Task: estimate the HSE06 result for a F–Fe defect pair (FO–FeGa) in β-Ga2O3 (charge +1, spin 5/2, on the O site with 3 Ga at a mean 1.91 Å and the Ga site with 6 O at a mean 2.00 Å, about C1 symmetry, nucleus: F with 2 Ga at 1.92 to 2.20 Å and 1 Fe at 2.19 Å, part of the defect, 2.19 Å from the atom with the most spin) (remark: in a test radical the isotropic part was over 25% off the all-electron value).
Answer: ¹⁹F isotropic hyperfine interaction A_iso 46.9 MHz and axial component b of the fluorine-19 hyperfine interaction (A∥ = a_iso + 2b) 15.1 MHz

Task: estimate the r2SCAN on HSE06 geometries result for a F–Lu defect pair (FO–LuHf) in m-HfO2 (charge +1, spin 1/2, on the O site with 3 Hf at a mean 2.08 Å, about C1 symmetry, nucleus: F with 2 Hf at 2.11 to 2.27 Å and 1 Lu at 2.22 Å, part of the defect, 2.8 Å from the atom with the most spin) (remark: in a test radical the isotropic part was over 25% off the all-electron value).
Answer: ¹⁹F isotropic hyperfine interaction A_iso -1.16 MHz and axial component b of the fluorine-19 hyperfine interaction (A∥ = a_iso + 2b) 3.92 MHz

Task: estimate the DD-PBE0 on HSE06 geometries result for a B–F defect pair (BSi–FO) in hafnon (HfSiO4) (charge -1, spin 1/2, about Cs symmetry, nucleus: F with 2 Hf at 2.06 to 2.18 Å, part of the defect, 2.64 Å from the atom with the most spin) (remark: this charge is never the stable one).
Answer: ¹⁹F isotropic hyperfine interaction A_iso -2.31 MHz, axial component b of the fluorine-19 hyperfine interaction (A∥ = a_iso + 2b) 1.57 MHz and Voronoi atomic spin population ρ 0.001 electrons